First-principles data

Formula	Space group	Case	Method	Lattice constant c [Å]	Volumetric mass density [g/cm^3]	Average nearest-neighbor distance [Å]	Distance from silicon to the closest atom in its first coordination shell [Å]	Longest center-to-vertex distance in the Si coordination polyhedron [Å]	Average strain perpendicular to the loading direction [%]	measured
C40 CrSi2	P6222	-2% uniaxial strain along [11-20]	HSE06	6.305	5.315	2.437	2.435	2.529	0.353	unstrained CrSi2 (C40, P6222): a = 4.42, c = 6.35 Å; unstrained CrSi2 (hexagonal, P6222): density = 4980 kg/m³, or 4.98 g/cm³